Computed values

Within r2SCAN+U, the (10-10) surface of MnSnVF6 (P-31c) (ending in Mn (out of MnV) over half a plane of F, half a plane of F, V (out of MnV) and Sn2F4) is found to have a local moment on the manganese atoms nearest the surface of 3.97 μB and a local moment on the vanadium atoms nearest the surface of 2.25 μB.